First-principles data

Formula & Case & Method & Remark & Screening function φ(1.2 Å) & Screening function φ(1.3 Å) & Screening function φ(1.4 Å) & Screening function φ(1.5 Å) & Screening function φ(1.6 Å) & Screening function φ(1.8 Å) \\
\hline
neutral Te atom interacting with a neutral Os atom in vacuum & lowest electronic state found, the interaction energy over the bare nuclei's repulsion & scalar-relativistic r2SCAN & not checked against measurements; lacks spin-orbit coupling, which matters here & 0.00274 & 0.00193 & 0.00133 & 0.000885 & 0.000568 & 0.000181 \\